Calculations on Ni2CaH6 (P6/mmm, #191) with r2SCAN yield a resistivity times mean free path along worst axis of 18.6 ×10⁻¹⁶ Ω m².
Calculations on Cr3MnCu2Se8 (R-3m, #166) with r2SCAN yield a resistivity times mean free path along worst axis of 41.9 ×10⁻¹⁶ Ω m² and a spin polarisation of current of 52 %.
Calculations on GaZnPt2Y (I-4m2, #119) with r2SCAN yield a resistivity times mean free path along worst axis of 16.3 ×10⁻¹⁶ Ω m².
With r2SCAN, we obtain for Zn3NiLa (Cmcm, #63) a resistivity times mean free path along worst axis of 20.3 ×10⁻¹⁶ Ω m².
With r2SCAN, we obtain for In2Mg2Ba (P4/nmm, #129) a resistivity times mean free path along worst axis of 22.6 ×10⁻¹⁶ Ω m².
Calculations on Al4GaSc5 (P4/mmm, #123) with r2SCAN yield a resistivity times mean free path along worst axis of 24.4 ×10⁻¹⁶ Ω m².
Calculations on Cu2PtSr (Pmmn, #59) with r2SCAN yield a resistivity times mean free path along worst axis of 41.6 ×10⁻¹⁶ Ω m².
Calculations on Zn7Ta6 (R-3m, #166) with r2SCAN yield a resistivity times mean free path along worst axis of 38.2 ×10⁻¹⁶ Ω m².
With r2SCAN, we obtain for Zr2ScGe2 (P4/mbm, #127) a resistivity times mean free path along worst axis of 31.0 ×10⁻¹⁶ Ω m² and a spin polarisation of current of 40 %.
With r2SCAN, we obtain for In5AuLa (P4/mmm, #123) a resistivity times mean free path along worst axis of 20.7 ×10⁻¹⁶ Ω m².
With r2SCAN, we obtain for PdMg4Sr (Pmma, #51) a resistivity times mean free path along worst axis of 21.1 ×10⁻¹⁶ Ω m².
Calculations on Pd2La2Si3 (Cmcm, #63) with r2SCAN yield a resistivity times mean free path along worst axis of 48.7 ×10⁻¹⁶ Ω m².